## β-carborundum, Al-B pair (Al(Si)–B(C)), 3C polytype, charge -1, spin 1/2, about C3v symmetry, nucleus: C with 3 Si at 1.85 to 1.86 Å and 1 Al at 1.96 Å, 3.29 Å from the atom with the most spin, mean of 3 alike
r2SCAN on HSE06 geometries results
∫(ρ↑ − ρ↓) dV over the atom's Voronoi cell: 0.037 electrons

## (N2)_i in a-In2O3, at a site beside a void where it rests at charge 0 as an N2 molecule, with N bonded to no metal, and N bonded to In at 2.53 Å, In at 2.64 Å, Fermi level at the conduction band minimum, against N2 gas
r²SCAN results
remark: a learned potential made the glass; not checked against measurements; without dispersion; one site in one model; includes a lasting rearrangement of the glass
charged-state formation energy (q = 0): 1.17 eV

## amorphous MgAl2O4, one H2O molecule, at one cell's bottleneck, centred 1.09 Å from the nearest atom of the undisturbed glass, closest contact H to O 1.47 Å
r2SCAN+rVV10 results
remark: not checked against measurements; a learned potential made the glass; bonds of the glass change; for the intact gas, which may also react with the glass; the gas reacts beyond the saddle
permeation barrier (highest point on the lowest-barrier path through the glass, relative to the free gas): 2.42 eV
E_a for diffusion (highest transition state on the easiest route through the glass vs. the most stable site): 2.71 eV
zero-point contribution to the permeation barrier: 0.13 eV

## a-In-Ga-O (cation ratio In:Ga = 1:2), O atom (bonded to 2 In and 1 Ga; 3.72 Å from the defect) at an O vacancy (charge 0; the missing O was bonded to 1 In and 2 Ga; nearest metals In at 1.7 Å, Ga at 1.8 Å, Ga at 2.8 Å, Ga at 3.1 Å and In at 3.3 Å)
r²SCAN results
remark: not checked against measurements; a learned potential made the glass; includes a lasting rearrangement of the glass; with the core hole its sign may differ
initial-state ΔBE(O 1s) vs. the O mean in the defect-free film: -0.15 eV
O 1s binding energy shift without final-state effects, relative to the same atom in the absence of the defect: -0.18 eV

## WC (P-6m2), interstitial B, most stable site, B next to 3 C, B taken from B2H6 with release of H2
PBEsol on rescaled r2SCAN geometries results
remark: not checked against measurements
dissolution energy neglecting zero-point vibrations: 0.77 eV
solution energy with zero-point vibrational energy (ZPVE) evaluated at the r2SCAN level: 0.47 eV

## a-Ga-Zn-O (cation ratio Ga:Zn = 1:1), O atom (bonded to 1 Ga and 2 Zn; to 2 Ga and 1 Zn without the defect; 2.36 Å from the defect) at interstitial H (charge -1; as a hydroxyl; nearest metals Ga at 2.5 Å, Zn at 2.6 Å, Zn at 2.8 Å, Zn at 2.8 Å and Ga at 3.1 Å)
LAK on r2SCAN geometries results
remark: such values missed their lab check; a learned potential made the glass; metals trap two of the electrons; includes a lasting rearrangement of the glass
oxygen-17 quadrupolar coupling C_Q: 4.39 MHz

## gaseous ZnMeCl, name: chloro(methyl)zinc
binary-encounter-Bethe (BEB) theory on Hartree-Fock orbitals with an ωB97M-V threshold results
remark: this method missed its lab check
maximum total electron-impact ionization cross section: 8.83 Å²

## c-boron nitride, S-vacancy pair (S(N)–Va(N)), charge +1, spin 1/2, about Cs symmetry, nucleus: S with 4 B at 1.79 to 1.87 Å, part of the defect, 2.95 Å from the atom with the most spin
PBEsol on HSE06 geometries results
remark: a lower, rearranged state exists
³³S nuclear quadrupole coupling constant: -4.15 MHz
∫(ρ↑ − ρ↓) dV over the atom's Voronoi cell: 0.019 electrons

## disilicon dinitride oxide (Si2N2O) (Cmc21), C-P pair (C(N)–P(Si)), charge -1, spin 1/2, about C1 symmetry, nucleus: Si with 1 O at 1.63 Å and 3 N at 1.73 to 1.75 Å, 2.99 Å from the atom with the most spin
HSE06 results
remark: this charge is never the stable one; the isotropic part lacks core polarization
Si-29 contact hyperfine constant: 6.89 MHz
anisotropic ²⁹Si hyperfine constant b (A∥ = a + 2b): -1.12 MHz

## tantalum(III) nitride (TaN) (P-6m2), Cl interstitial migration, Cl on the N site with that atom kicked out in the ground state, along the fastest diffusion direction, [001], at 1 bar Cl2, assuming a dilute solution and no compound formation
PBEsol + harmonic transition-state theory on rescaled r2SCAN geometries and vibrations results
remark: not checked against measurements; the small cell strains the interstitial, raising its energy; the small cell strains the saddle, raising its energy; a lower path may have been missed; reaching this path from the most stable site may cost more
base-10 logarithm of the permeability in atoms per meter per second at 100 °C: -151.2
base-10 logarithm of the permeability in atoms per meter per second at 400 °C: -76.0
base-10 logarithm of the permeability in atoms per meter per second at 800 °C: -41.2

## SiO2 on Si0.75Ge0.25(110) pseudomorphic to Si, Si dangling bond (backed by three Si, a centre of the Pb family) near the interface, 0.7 Å into the Si0.75Ge0.25 from interface 2, total charge 0, reaction: Si• + HF → Si-F + H
LC-ωPBE + transition-state theory with a kT/h prefactor results
remark: one path at one site in one model; the released atom ends up bonded, not free; not checked against measurements
log10 of the ZPE-corrected forward rate constant in s⁻¹ at 125 °C: 0.9
log10 of the ZPE-corrected forward rate constant in s⁻¹ at 400 °C: 6.0
log10 of the ZPE-corrected reverse rate constant in s⁻¹ at 125 °C: -1.9
log10 of the ZPE-corrected reverse rate constant in s⁻¹ at 400 °C: 4.4

## a-In-Zn-O (cation ratio In:Zn = 1:3), O atom (of a hydroxyl; neighbours Zn at 2.03 Å (which has 5 O), Zn at 2.19 Å (3 O), Zn at 2.19 Å (5 O); H at 0.977 Å; 0.98 Å from the defect) at interstitial H (charge -1; as a hydroxyl; nearest metals Zn at 2.5 Å, Zn at 2.6 Å, Zn at 2.7 Å, Zn at 2.7 Å and Zn at 2.8 Å)
LAK ΔSCF on r2SCAN geometries results
remark: a learned potential made the glass; it may ionize in a larger cell; metals trap two of the electrons, and in HSE06 such forms are almost never as stable as charge +1; includes a lasting rearrangement of the glass; without the cell's charged background, about 0.2 eV higher per unit of positive charge
core-electron binding energy shift ΔCEBE of O 1s from the O mean in the defect-free film: 1.14 eV

## V_O close to the interface in SiO2/Si(001) model 3, 5.7 Å into the amorphous SiO2 from interface 1, total charge 0, reaction: Si-Si + a free H atom → Si• + H-Si, or a bridge of H
LC-ωPBE results
remark: one path at one site in one model; not checked against measurements
activation energy of the forward reaction: 0.05 eV
reverse activation energy: 2.25 eV
reaction energy ΔE_r (E_FS − E_IS): -2.20 eV

## bare monoclinic WO3(001), ordered monolayer of the carboxylic acid C8H8O2 (R-COOH → RCOO* + H*, R = benzyl, H* on a surface anion), 3.69 molecules per nm², 2 per cell
rev-vdW-DF2 results
remark: not checked against measurements; protons moved, so the layer isn't quite the equation's product
energy of reaction per attached molecule starting from the unfunctionalised substrate and the gas (negative if downhill): -1.63 eV
reaction energy per unit area relative to the uncoated surface and gas-phase molecules (negative = favorable): -6.0 eV/nm²

## the first transition state in the aqueous cleavage of the Sn-O bond of Sn(CH3)(OH)2-OSn(OH)2CH3 (a cluster model of a tin-oxo resist) by NH3, 3 further explicit waters, etchant at 1 mol/L, a path on which the metal first binds the new group; at this point: Sn-N forms
B3LYP-D4/C-PCM results
absolute value of the imaginary frequency: 109 1/cm
angle θ between the incipient bond and the bond to the leaving group (LG): 64 deg

## hydroxylated (101) face of α-cristobalite SiO2 with 4.9 OH nm⁻² present as single silanols, those unreacted O-H bonds that were held in place (4 per cell) around the step O-HfI3* + H2O → O-HfI2(OH)* + HI (earlier: HfI4 binds at O-H and loses I as HI), 1.6 nm² per periodic cell
finite-field PBEsol results
remark: not checked against measurements; the product may have lower forms; each bond is taken as a local mode
summed IR stretch intensity (after the step, E ⊥ surface): 218 km/mol

## TiF4* + SiI3* → TiF3* + SiFI3* on Si-terminated C49-phase TiSi2(021), indexed in the a < c < b setting
harmonic transition-state theory on r2SCAN+rVV10//rev-vdW-DF2 results
remark: the same calculation in rev-vdW-DF2 missed its lab check on barriers; the surface itself rearranges; an adsorbate has partly split; further bonds break past the saddle
log10 of the forward rate constant in site⁻¹ s⁻¹ at 200 °C and unit coverages: 7.2
log10 of the forward rate constant in site⁻¹ s⁻¹ at 300 °C and unit coverages: 8.2
log10 of the forward rate constant in site⁻¹ s⁻¹ at 400 °C and unit coverages: 8.8

## AlSc (Pm-3m), vacancy-mediated Mn diffusion, on the Al sublattice, in a pair with one Al vacancy
optB86b-vdW on r2SCAN geometries results
remark: the same calculation in r2SCAN missed its lab check; the whole cell distorts, so it may depend on the cell's size; an upper bound
activation energy for diffusion with a frozen-in vacancy concentration: 2.66 eV

## zinc monoxide (ZnO) (P63mc), wurtzite-type, uniaxial tension along [2-1-10] superimposed on a constant 8 GPa hydrostatic pressure, other stresses relaxed, stress and strain excluding the hydrostatic preload
r²SCAN results
smallest Christoffel matrix eigenvalue ρv² over all directions at 13.1% tensile strain: 9.0 GPa

## wurtzite Zn0.67Mg0.33O with Sr on 4.17% of the cation sites, stress-free, one quasi-random Zn30Mg16Sr2O48 cell, uniform polarization reversal through the layered hexagonal structure
HSE06 on r2SCAN+rVV10 geometries results
remark: not checked against measurements
energy barrier for polarization reversal: 79.3 meV per formula unit

## one rhenium atom on an unsupported 1H-WSe2 monolayer with two neighbouring selenium vacancies on the upper side
rev-vdW-DF2 on r2SCAN+rVV10 geometries results
remark: the same calculation in r2SCAN+rVV10 missed its lab check
E_b at the lowest-energy site, relative to the free atom (positive = bound): 5.12 eV
E_TS − E_free atom for penetration through the sheet: -3.74 eV
ΔE at the most stable site, relative to an adatom on the defect-free sheet: -4.17 eV
transition-state energy for passing through the sheet, relative to an adatom on the pristine sheet: -2.79 eV

## co-substituted layered hexagonal Al0.67Sc0.33N (no buckling allowed) with Si at a cation fraction of 8.33% and C at an anion fraction of 8.33%, σ = 0, single SQS configuration, Al28Sc16Si4C4N44
HSE06 on r2SCAN+rVV10 geometries results
remark: not checked against measurements
highest occupied level relative to that of the wurtzite phase, aligned at the anions: 0.66 eV
conduction band minimum relative to that of the wurtzite phase, anion-aligned: -0.15 eV

## grain boundary diffusion of C along the Σ3(111)[1-10] symmetric tilt boundary of fcc Cu
RPBE results
remark: the same calculation in r2SCAN missed its lab check
total activation energy for diffusion along [1-10]: 0.90 eV
total activation energy for diffusion along [11-2]: 0.90 eV
change in diffusion activation energy from bulk to boundary (direction of lowest activation energy): -0.16 eV
Q_gb,min − Q_bulk + E_seg: -0.19 eV

## niobium disilicide (NbSi2) (P6222), Pt in solid solution, chemical-potential range limited by precipitation of the pure elements or by vacancies forming spontaneously, without other compounds as competing phases
PBEsol on r2SCAN geometries results
remark: the same calculation in r2SCAN missed its lab check
Q (V_Si mechanism, equilibrium, Nb-rich, from the most stable site): 2.38 eV
equilibrium E_a for Si-vacancy-assisted diffusion from the ground-state site, Si-rich: 4.65 eV

## reaction Co(iPr-amd)2(g) + 2 SiH4(g) → CoSi2(s) + 4 CH3CCH(g) + 2 CH3CN(g) + 10 H2(g) + N2(g), iPr-amd: N,N'-diisopropylacetamidinate
RPBE//rev-vdW-DF2 results
remark: this method missed its lab check, putting depositions too far uphill
reaction energy (electronic): 8.76 eV
reaction Gibbs energy at 200 °C with all gaseous species at partial pressures of 1 bar: -2.88 eV
reaction Gibbs energy at 300 °C with all gaseous species at partial pressures of 1 bar: -4.88 eV
reaction Gibbs energy at 400 °C with all gaseous species at partial pressures of 1 bar: -6.90 eV

## reduced-density amorphous InGaZnO4 (ρ = 5.24 g cm⁻³), O atom (neighbours Ga at 1.83 Å (which has 4 O), Zn at 1.92 Å (3 O), Zn at 2.04 Å (4 O)), no defects, quench #6, broadening = 1 eV, energy calibrated to expt. ZnO peak
r2SCAN with half a core hole results
remark: not checked against measurements; a learned potential made the glass
oxygen K-edge photoabsorption cross section at peak 1 of 2: 1.26 Mb
absolute height of the 2nd of 2 peaks in the oxygen K-edge absorption spectrum: 0.64 Mb

## H/Si(110) (initially one H atop each surface Si) with 1.6 × 10¹⁴ cm⁻² of added HCl, recoil ejection of H from the surface, primary knock-on atom H, 1.12 Å deeper than the outermost atom, 1 H–Si bond to the slab, directed along the normal toward vacuum, 1.25 nm² cell, 0 K
r²SCAN results
remark: this method missed its lab check on differences between elements' cohesive energies
vertical dissociation energy for removing a neutral hydrogen atom at fixed geometry: 3.69 eV

## intermediate of the gas-phase ligand exchange Ta(N(CH3)2)5 + BH3 → TaH(N(CH3)2)4 + BH2N(CH3)2, on the singlet surface, new bonds made with the old ones still present
ωB97X-D3(BJ) results
ΔS with respect to the free reactants at 298 K and 1 bar: -167.2 J/(mol K)
length of the additional Ta-B bond between the two reactants: 2.62 angstrom
Mayer bond order of the extra tantalum–boron bond connecting the two reactant fragments: 0.25
total Hirshfeld charge of the reactant 1 fragment: 0.26 e

## monoclinic zirconium oxide (P21/c), Al-C pair (Al(Zr)–C(O)), charge state +1, 3-fold coordinated O site, C1 symmetry
HSE06 at r2SCAN's lattice results
⟨d(C–O)⟩ over 2 O neighbors of the defect C: 1.448 angstrom
⟨d(Al–O)⟩ over 2 O neighbors of the defect Al: 1.871 angstrom

## diamond-cubic Ge (Fd-3m), B on Ge's site next to interstitial F, at the measured lattice, charge 0, Cs symmetry
r²SCAN results
d(F–B) at the defect (64-atom host supercell, 1 k-point): 1.485 angstrom
net μ_spin: 0 μ_B

## aqueous cleavage of the Ge-Ge bond of Ge(OH)2-Ge on an edge of a ten-atom cage cut from germanium and capped with H, as on a (100) face (a cluster model of germanium) by OH⁻, extra explicit waters: 3, etchant: 1 M, mechanism: associative
ωB97M-V/C-PCM//B3LYP-D4 results
remark: this method missed its lab check; the change with temperature is unreliable; ωB97M-V's barriers for Ge and SiGe are far above those from measured etch rates
log10 of the per-bond transition state theory rate in s⁻¹ at 80 °C in 1 M etchant: 1.4

## NbC (Fm-3m), Sb migration by the interstitial mechanism
RPBE on r2SCAN geometries results
remark: not checked against measurements; the ideal crystal is unstable in this method; a lower path may be missing
3D migration barrier: 4.16 eV
transition-state solution energy of Sb, highest saddle, vs. elemental bulk Sb: 15.19 eV
diffusion barrier between interstitial sites, excluding paths that rest on a host atom's site: 1.36 eV